Formula, System, Functional, Remark, Result
amorphous SiO2 with a surface OH density of 4.1 nm⁻², "etch step (*O)3SiF + HBr(g) → (*O)2SiBrF + *OH (HBr breaking the Si-O back bond), at the Si that starts bonded to F at 1.58, O at 1.60, O at 1.61 and O at 1.63 Å, whose 1.63 Å bond breaks, 1.45 nm² cell", r2SCAN+rVV10, "one patch of a glass that a learned potential made; one site of one small amorphous model; the reference surface relaxed to a lower form; the surface is metastable, as it has a lower form", vacuum-aligned HOMO level of the starting slab -8.31 eV; vacuum-aligned LUMO level of the starting slab -2.08 eV; change in outward dipole moment per cell from the initial surface to the transition state -0.20 e Å
β-Si3N4(0001) with 6.0 OH and 6.0 NH per nm², "etch step (*N)2(*NH)Si(OH) + H2O(g) → (*N)(*NH)Si(OH)2 + *NH (H2O breaking the Si-N back bond (to *N), with a neighbouring group of the surface as the proton's relay), 1.50 nm² cell", r2SCAN+rVV10, "one edge is a state of the slab's back; the surface is metastable, as it has a lower form", vacuum-aligned HOMO level of the starting slab -6.62 eV; vacuum-aligned LUMO level of the starting slab -1.99 eV
"Si(100)-(2×1), with one H on each dimer atom", "reaction Si-H* + InCp → Si-In* + CpH (ligand exchange on a hydrogen-ended surface), 1.18 nm² cell", r2SCAN+rVV10, "its k-points omit Γ, so the gap may be too wide", vacuum-referenced highest occupied level of the unreacted slab -5.25 eV; E_LUMO − E_vac of the slab before reaction -3.56 eV; top of the slab's occupied states referenced to vacuum after the step once any gaseous product has left -4.79 eV
"Ge(111), with one H on each top Ge atom", "etch step (*Ge)3GeCl + HCl(g) → (*Ge)2GeCl2 + *GeH (HCl breaking the Ge-Ge back bond), 1.25 nm² cell", r2SCAN+rVV10, "its k-points omit Γ, so the gap may be too wide", vacuum-aligned HOMO level of the starting slab -4.99 eV; vacuum-aligned LUMO level of the starting slab -3.50 eV